Q: What does PBEsol ΔSCF on HSE06 geometries give for an O atom (bonded to 3 Zr at 2.02 to 2.28 Å; 4.1 Å from the defect's centre; 5.0 Å into the amorphous ZrO2 from the other interface) at interstitial H (charge -1; 5.2 Å into the amorphous ZrO2 from the interface) in a stack of amorphous ZrO2 on amorphous Al2O3 (remark: atoms' shifts narrowly missed their lab check; one small model of the interface; includes a wider rearrangement of the stack)?
A: The core-level O 1s binding-energy shift (relative to the same atom without the defect) is -0.30 eV, the initial-state part of the O 1s shift (relative to the same atom without the defect) is -0.23 eV and the final-state (screening) part of the O 1s shift (relative to the same atom without the defect) is -0.07 eV.

Q: What does HSE06 ΔSCF on r2SCAN geometries give for an O atom (neighbours Ga at 1.93 Å (which has 5 O), Ga at 1.95 Å (4 O), Zn at 2.01 Å (4 O), Zn at 2.22 Å (4 O); 2.64 Å from the defect) at an O vacancy (charge 0; the missing O was bonded to 1 Ga and 3 Zn; nearest metals Zn at 1.4 Å, Zn at 1.8 Å, Zn at 2.1 Å, Ga at 2.2 Å and Ga at 3.5 Å) in non-crystalline Ga-Zn oxide of metal composition Ga:Zn = 1:1 (remark: not checked against measurements; a learned potential made the glass)?
A: The core-level O 1s binding-energy shift (relative to its element's mean in the defect-free film) is -0.01 eV.

Q: What does r2SCAN ΔSCF give for an O atom (neighbours Ga at 1.79 Å (which has 4 O), Ga at 1.83 Å (4 O), Zn at 2.12 Å (5 O)) in amorphous Ga-Zn oxide (Ga:Zn = 1:5) (defect-free, quenched sample 5) (remark: not checked against measurements; a learned potential made the glass)?
A: The core-level O 1s binding-energy shift (relative to its element's mean in the defect-free film) is 0.31 eV.

Task: estimate the r2SCAN ΔSCF result for Be on Al's site next to O on N's site in wurtzite AlN (P63mc) (charge 0, atom: O with 3 Al at 1.84 to 1.86 Å, part of the defect) (remark: such values missed their lab check).
Answer: core-level O 1s binding-energy shift (relative to O on N's site at charge +1) -1.47 eV, initial-state part of the O 1s shift (relative to O on N's site at charge +1) -1.60 eV and final-state (screening) part of the O 1s shift (relative to O on N's site at charge +1) 0.13 eV

Q: What does r2SCAN ΔSCF on HSE06 geometries give for an O atom (bonded to 1 Si at 1.60 Å and 1 Ga at 1.83 Å with an angle of 126°; 5.1 Å from the defect's centre; 0.9 Å into the amorphous SiO2 from the interface) at an N vacancy (charge -1; 3.4 Å into the GaN from the interface) in a stack of SiO2 on GaN(1-100) (remark: atoms' shifts narrowly missed their lab check; one small model of the interface)?
A: The core-level O 1s binding-energy shift (relative to the mean line inside the amorphous SiO2 without the defect) is -1.73 eV.

Task: estimate the PBEsol ΔSCF on r2SCAN geometries result for a defect pair of Hf-site Mg and Hf-site Mg (Mg_Hf–Mg_Hf) in monoclinic hafnium dioxide (No. 14) (charge -2, atom: O with 1 O at 1.49 Å, 1 Mg at 2.04 Å and 1 Hf at 2.20 Å, 2.0 Å from the defect) (remark: such values missed their lab check; less sure, as charge may have moved towards the hole).
Answer: core-level O 1s binding-energy shift (relative to the same site in the perfect crystal) 1.61 eV and core-level O 1s binding-energy shift (relative to the mean over O's sites in the perfect crystal) 1.37 eV

Task: estimate the PBEsol ΔSCF on HSE06 geometries result for an O atom (bonded to 1 Zn at 1.94 Å, 1 Ga at 1.99 Å and 1 In at 2.10 Å; 2.8 Å from the defect's centre; 6.6 Å into the amorphous InGaZnO4 from the other interface) at an O vacancy with added 2 H (charge +4; 6.3 Å into the amorphous InGaZnO4 from the interface) in a stack of amorphous Al₂O₃ on an amorphous InGaZnO₄ substrate (remark: atoms' shifts narrowly missed their lab check; one small model of the interface; includes a wider rearrangement of the stack; an unsure alignment; the passivant doesn't stay bonded at the defect).
Answer: core-level O 1s binding-energy shift (relative to the mean line inside the amorphous InGaZnO4 without the defect) 0.70 eV, initial-state part of the O 1s shift (relative to the mean line inside the amorphous InGaZnO4 without the defect) 0.80 eV and final-state (screening) part of the O 1s shift (relative to the mean line inside the amorphous InGaZnO4 without the defect) -0.10 eV

Task: estimate the HSE06 ΔSCF on r2SCAN geometries result for an O atom (neighbours Ga at 1.80 Å (which has 4 O), Ga at 1.83 Å (4 O), Zn at 1.94 Å (4 O)) in amorphous InGaZnO_x (In/Ga/Zn molar ratio 1/2/1) (non-defective cell, melt-quench realization 5) (remark: not checked against measurements; a learned potential made the glass).
Answer: core-level O 1s binding-energy shift (relative to its element's mean in the defect-free film) 0.23 eV

Q: What does HSE06 ΔSCF on r2SCAN+rVV10 geometries give for an O atom (in C5H7O2; bonded to C, and to 2 Y of the surface) of reacted acetylacetone (enol) (split into C5H7O2 (on Y) and H (on O)) on fluorinated bixbyite Y₂O₃(111) surface (3.1 bridging F/nm²) (at a coverage of 0.52/nm²) (remark: not checked against measurements; other products may be lower)?
A: The core-level O 1s binding-energy shift (relative to O bonded to C in gaseous Hacac) is -0.75 eV.

Q: What does r2SCAN ΔSCF on HSE06 geometries give for an O atom (bonded to 2 Si at 1.59 to 1.61 Å with an angle of 137°; 3.7 Å from the defect's centre; 3.1 Å into the amorphous SiO2 from the interface at the Si face (0001) of 4H-SiC) at a Si dangling bond (backed by three C) with added F (charge 0; at the interface at the Si face (0001) of 4H-SiC) in a stack of nitrided SiO₂ on the (0001) and (000-1) faces of 4H-SiC (remark: atoms' shifts narrowly missed their lab check; one small model of the interface)?
A: The core-level O 1s binding-energy shift (relative to the same atom without the defect) is -0.05 eV.

Q: What does HSE06 ΔSCF on r2SCAN geometries give for the O atom (of those within 4 Å) whose 1s level changes most at an O vacancy holding one H (charge +1) in amorphous In-Zn oxide (In:Zn = 1:2) (remark: not checked against measurements; a learned potential made the glass; without the cell's charged background, about 0.2 eV higher per unit of positive charge; some sites include a lasting rearrangement of the glass)?
A: The core-level O 1s binding-energy shift (relative to its element's mean in the defect-free film, mean over 21 sites) is 0.07 eV, the core-level O 1s binding-energy shift (relative to its element's mean in the defect-free film, lowest of 21 sites) is -0.91 eV, the core-level O 1s binding-energy shift (relative to its element's mean in the defect-free film, highest of 21 sites) is 0.47 eV, the core-level O 1s binding-energy shift (relative to its element's mean in the defect-free film, mean over the 4 sites where it's bonded to 2 In and 1 Zn) is -0.14 eV, the core-level O 1s binding-energy shift (relative to its element's mean in the defect-free film, mean over the 7 sites where it's bonded to 2 In and 2 Zn) is 0.09 eV and the core-level O 1s binding-energy shift (relative to its element's mean in the defect-free film, mean over the 5 sites where it's bonded to 1 In and 3 Zn) is 0.24 eV.

Task: estimate the HSE06 ΔSCF result for an O atom (bonded to 1 Si at 1.56 Å and 1 Hf at 2.01 Å with an angle of 126°; 0.1 Å into the amorphous HfO2 from the SiO2/HfO2 interface nearest the channel's upper face) in a stack of HfO₂/SiO₂/Si₀.₅Ge₀.₅(001) (channel strained to Si) (remark: atoms' shifts narrowly missed their lab check; one small model of the interface; the alloy is an ordered stand-in; includes this model's interface dipole).
Answer: core-level O 1s binding-energy shift (relative to the mean line inside the amorphous SiO2 on the channel's upper face) -1.62 eV

Q: What does r2SCAN ΔSCF give for a defect pair of the H interstitial and O-site N (Hᵢ–N_O) in hafnon (hafnium orthosilicate) (charge +2, atom: O with 1 N at 1.51 Å, 1 Si at 1.75 Å and 2 Hf at 2.42 to 2.43 Å, 1.5 Å from the defect) (remark: such values missed their lab check)?
A: The core-level O 1s binding-energy shift (relative to the perfect crystal) is 3.37 eV, the initial-state part of the O 1s shift (relative to the perfect crystal) is 3.68 eV and the final-state (screening) part of the O 1s shift (relative to the perfect crystal) is -0.31 eV.

Q: What does PBEsol ΔSCF on r2SCAN+rVV10 geometries give for an O atom (in a molecule with no bond to the surface; bonded to H and C; accepting an H bond from N, donating an H bond to N) of intact adsorbed EtOH on amorphous Si3N4 with 4.3 NH2 and 4.3 NH per nm² (coverage 0.86 per nm²) (remark: not checked against measurements; one small patch, and a learned potential made the glass; the surface is metastable, as it has a lower form)?
A: The core-level O 1s binding-energy shift (relative to O bonded to H and C in gaseous EtOH) is -2.44 eV.

Q: What does r2SCAN ΔSCF give for an O atom (neighbours Ga at 1.85 Å (which has 4 O), Ga at 1.85 Å (5 O), Ga at 2.06 Å (4 O); 2.12 Å from the defect) at an O vacancy holding two H (charge 0; as two H on metals; the missing O was bonded to 3 Ga; nearest metals Ga at 1.6 Å, Ga at 2.0 Å, Ga at 2.1 Å, Ga at 3.0 Å and Ga at 3.6 Å) in amorphous Ga2O3 (remark: not checked against measurements; a learned potential made the glass)?
A: The core-level O 1s binding-energy shift (relative to its element's mean in the defect-free film) is -0.23 eV.

Q: What does HSE06 ΔSCF on r2SCAN geometries give for an O atom (of a hydroxyl; neighbours Zn at 2.05 Å (which has 4 O), In at 2.16 Å (4 O); H at 0.968 Å; 0.97 Å from the defect) at interstitial H (charge -1; as a hydroxyl; nearest metals Zn at 2.4 Å, Zn at 2.5 Å, In at 2.6 Å, Ga at 2.9 Å and Ga at 3.3 Å) in amorphous InGaZnO_x (In/Ga/Zn molar ratio 2/3/1) (remark: a learned potential made the glass; metals trap two of the electrons, and in HSE06 such forms are almost never as stable as charge +1; includes a lasting rearrangement of the glass; without the cell's charged background, about 0.2 eV higher per unit of positive charge)?
A: The core-level O 1s binding-energy shift (relative to its element's mean in the defect-free film) is 0.48 eV.

Q: What does LAK ΔSCF on r2SCAN geometries give for an O atom (neighbours Ga at 1.86 Å (which has 4 O), Ga at 1.90 Å (5 O), Ga at 2.13 Å (5 O), Zn at 2.15 Å (3 O); 3.45 Å from the defect) at an O vacancy (charge 0; the missing O was bonded to 2 Ga and 1 Zn; nearest metals Zn at 1.6 Å, Ga at 1.7 Å, Ga at 1.7 Å, Ga at 3.2 Å and Ga at 3.7 Å) in non-crystalline Ga-Zn oxide of metal composition Ga:Zn = 5:1 (remark: not checked against measurements; a learned potential made the glass)?
A: The core-level O 1s binding-energy shift (relative to its element's mean in the defect-free film) is -0.29 eV.

Q: What does r2SCAN ΔSCF give for a hydroxyl's O at interstitial H (charge +1) in non-crystalline In-Zn oxide of metal composition In:Zn = 1:3 (remark: a learned potential made the glass; without the cell's charged background, about 0.2 eV higher per unit of positive charge; some sites include a lasting rearrangement of the glass)?
A: The core-level O 1s binding-energy shift (relative to its element's mean in the defect-free film, mean over 31 sites) is 1.46 eV, the core-level O 1s binding-energy shift (relative to its element's mean in the defect-free film, lowest of 31 sites) is 0.79 eV, the core-level O 1s binding-energy shift (relative to its element's mean in the defect-free film, highest of 31 sites) is 2.58 eV, the core-level O 1s binding-energy shift (relative to its element's mean in the defect-free film, mean over the 6 sites where it's bonded to 2 In and 1 Zn) is 1.40 eV, the core-level O 1s binding-energy shift (relative to its element's mean in the defect-free film, mean over the 4 sites where it's bonded to 1 In and 1 Zn) is 0.90 eV and the core-level O 1s binding-energy shift (relative to its element's mean in the defect-free film, mean over the 8 sites where it's bonded to 1 In and 2 Zn) is 1.73 eV.

Q: What does r2SCAN ΔSCF give for an O atom (neighbours Zn at 1.89 Å (which has 4 O), Zn at 2.01 Å (4 O), Zn at 2.02 Å (4 O), In at 2.31 Å (5 O); 3.3 Å from the defect) at an O vacancy (charge +2; the missing O was bonded to 2 In and 2 Zn; nearest metals In at 2.1 Å, Zn at 2.4 Å, In at 2.5 Å, Zn at 2.7 Å and Zn at 2.9 Å) in amorphous InGaZnO_x (In/Ga/Zn molar ratio 5/1/3) (remark: not checked against measurements; a learned potential made the glass; includes a lasting rearrangement of the glass; without the cell's charged background, about 0.2 eV higher per unit of positive charge)?
A: The core-level O 1s binding-energy shift (relative to its element's mean in the defect-free film) is -0.24 eV.

Q: What does HSE06 ΔSCF on r2SCAN+rVV10 geometries give for an O atom (in C3H10NOSn; bonded to H and Sn, and to Zn of the surface) of the adsorbed product of the step O-SnMe(NMe2)2* + H2O → O-SnMe(NMe2)(OH)* + HNMe2 (earlier: SnMe(NMe2)3 binds at O-H and loses NMe2 as HNMe2) on hydroxylated wurtzite ZnO(0001), with 5.6 bridging OH per nm² (coverage 0.92 per nm²) (remark: not checked against measurements; the slab has an unscreened polarization field; the product may have lower forms)?
A: The core-level O 1s binding-energy shift (relative to O bonded to 2 H in gaseous H2O) is -5.31 eV.

Q: What does LAK ΔSCF on r2SCAN geometries give for the O atom (of those within 4 Å) whose 1s level changes most at an O vacancy (charge +2) in non-crystalline In-Ga oxide of metal composition In:Ga = 1:5 (remark: not checked against measurements; a learned potential made the glass; without the cell's charged background, about 0.2 eV higher per unit of positive charge; some sites aren't minima in HSE06; most sites include a lasting rearrangement of the glass)?
A: The core-level O 1s binding-energy shift (relative to its element's mean in the defect-free film, mean over the 6 sites where it's bonded to 1 In and 2 Ga) is 0.27 eV.

Task: estimate the r2SCAN ΔSCF result for an O atom (neighbours Zn at 1.96 Å (which has 4 O), Zn at 2.02 Å (4 O), Zn at 2.08 Å (3 O), In at 2.26 Å (6 O); 2.35 Å from the defect) at an O vacancy (charge 0; the missing O was bonded to 4 Zn; nearest metals Zn at 1.6 Å, Zn at 1.6 Å, Zn at 1.7 Å, Zn at 2.1 Å and Ga at 3.5 Å) in amorphous In-Ga-Zn oxide (In:Ga:Zn = 5:1:6) (remark: not checked against measurements; a learned potential made the glass).
Answer: core-level O 1s binding-energy shift (relative to its element's mean in the defect-free film) 0.04 eV

Task: estimate the r2SCAN ΔSCF result for an O atom (neighbours In at 2.06 Å (which has 4 O), In at 2.07 Å (4 O), In at 2.17 Å (6 O); 2.48 Å from the defect) at an O vacancy (charge +2; the missing O was bonded to 3 In; nearest metals In at 2.1 Å, In at 2.2 Å, In at 2.4 Å, Ga at 3.2 Å and In at 3.3 Å) in a-InGaZnO₄ (remark: not checked against measurements; a learned potential made the glass; without the cell's charged background, about 0.2 eV higher per unit of positive charge).
Answer: core-level O 1s binding-energy shift (relative to its element's mean in the defect-free film) 0.22 eV

Q: What does LAK ΔSCF on r2SCAN geometries give for an O atom (bonded to 2 Hf at 1.97 to 2.12 Å and 1 La at 2.25 Å; bonded to the added La; 4.4 Å into the monoclinic HfO2(010) from the electrode's outer plane) at La on Hf's site (2.8 Å into the monoclinic HfO2(010) from the electrode's outer plane) in a stack of monoclinic HfO2(010) between TiN(001) electrodes with 3.7 more O per nm² (remark: atoms' shifts narrowly missed their lab check; one small model of the interface)?
A: The core-level O 1s binding-energy shift (relative to the same atom without the defect) is -0.51 eV.